{"compound": "a-InGaZnO4 model prepared by cooling at 270 K/ps", "system": "Ga atom (bonded to 4 O at 1.81 to 1.94 Å), no defects, quench #3", "method": "LAK on r²SCAN geometries", "remark": "such values missed their lab check; a learned potential made the glass", "⁷¹Ga C_Q [MHz]": 22.6}
{"compound": "amorphous 1:3:6 indium-gallium-zinc oxide", "system": "Ga atom (bonded to 4 O; 3.55 Å from the defect) at an O vacancy holding one H (charge -1; as H on metal; the missing O was bonded to 1 In, 1 Ga and 2 Zn; nearest metals Ga at 1.9 Å, Zn at 2.0 Å, Zn at 2.3 Å, In at 2.9 Å and Zn at 3.5 Å)", "method": "LAK on r²SCAN geometries", "remark": "such values missed their lab check; a learned potential made the glass; it may ionize in a larger cell; metals trap two of the electrons, and in HSE06 such forms are almost never as stable as charge +1", "⁷¹Ga C_Q [MHz]": 23.8}
{"compound": "amorphous indium gallium oxide with an atomic In:Ga ratio of 1:5", "system": "Ga atom (bonded to 5 O at 1.91 to 1.98 Å), no defects, quench #2", "method": "LAK on r²SCAN geometries", "remark": "such values missed their lab check; a learned potential made the glass", "⁷¹Ga C_Q [MHz]": 25.3}
{"compound": "amorphous 4:2:3 indium-gallium-zinc oxide", "system": "Ga atom (bonded to 4 O; 3.28 Å from the defect) at an O vacancy holding two H (charge 0; as two H on metals; the missing O was bonded to 3 In; nearest metals In at 1.9 Å, In at 2.2 Å, In at 2.3 Å, Zn at 2.9 Å and Zn at 3.2 Å)", "method": "HSE06 on r²SCAN geometries", "remark": "such values missed their lab check; a learned potential made the glass; the sign means little, as η is near 1", "⁷¹Ga C_Q [MHz]": -17.8}